{"formula": "ZrPt", "sg": "Cmcm", "xc": "PW91", "near-Fermi-level density of states (DOS, window half-width ≈ 0.2 eV) [states/eV per atom]": 0.436}
{"formula": "ordered MgSn0.5Si0.5N2", "sg": "I-4, no. 82", "case": "copper dopant on a magnesium site (site 2 of 2), 1 in 8", "xc": "DFT (PBE)", "remark": "doubtful: the moment doesn't fit the electron count, so bands are partly filled on this k-mesh", "net spin magnetic moment per cell [μB]": 0.874, "maximum local spin moment [μB]": 0.386}
{"formula": "CsRbCl2", "sg": "P4/mmm", "xc": "DFT (PBEsol)", "calculated widest band gap in the vicinity of the Fermi level [eV]": 4.701, "calculated highest occupied to lowest unoccupied eigenvalue gap [eV]": 4.701}
{"formula": "Sc3Ga2N5", "sg": "C2/m", "case": "C substituting for N (next to 3 Ga and 3 Sc), 1 in 15", "xc": "DFT (PBEsol)", "energy of substitution [eV]": 3.60}
{"formula": "(100)-oriented titanium monosilicide surface", "sg": "Cmmm, no. 65", "case": "5.4 Å film", "xc": "DFT-LDA", "near-Fermi-level density of states (DOS, window half-width ≈ 0.2 eV) [states/eV per atom]": 0.903}
{"formula": "(11-20)-oriented ordered In0.5Ga0.5P0.5As0.5 surface", "sg": "R3m, no. 160", "case": "10.4 Å film", "xc": "DFT (PBE)", "electron affinity [eV]": 4.08}
{"formula": "SrZrBi2", "sg": "R-3m, no. 166", "xc": "PET-OMat-S (machine-learned potential)", "single-crystal elastic constant C44 [GPa]": 37.43, "Poisson's ratio (Hill)": 0.333, "longitudinal sound velocity v_l (polycrystalline) [km s⁻¹]": 3.019, "transverse acoustic velocity v_T in polycrystalline form [km s⁻¹]": 1.511, "θ_D from the mean sound velocity [K]": 158.1}
{"formula": "(001)-oriented beta-beryllium monoxide surface", "case": "12.1 Å film", "xc": "Tersoff (force field)", "surface energy γ [J m⁻²]": 1.57}